## wurtzite AlN (P63mc), -0.5% biaxial strain in the (0001) plane
PBEsol on HSE06 bands + SOC results
orientation-averaged electron mobility at 300 K: 817.3 cm² V⁻¹ s⁻¹
average electron mobility μe parallel to the strain plane at 300 K: 929.3 cm² V⁻¹ s⁻¹
electron mobility μ⊥ (perpendicular to the strained plane, T = 300 K): 593.2 cm² V⁻¹ s⁻¹
μh (300 K, directional average): 61.91 cm² V⁻¹ s⁻¹
mean in-plane hole mobility at 300 K (plane of strain): 23.50 cm² V⁻¹ s⁻¹
hole mobility perpendicular to the strained plane at 300 K: 138.7 cm² V⁻¹ s⁻¹
measured: unstrained AlN (P63mc): electron mobility = 426 cm²/(V s); unstrained AlN (wurtzite, P63mc): hole mobility = 14 cm²/(V s) (highest value)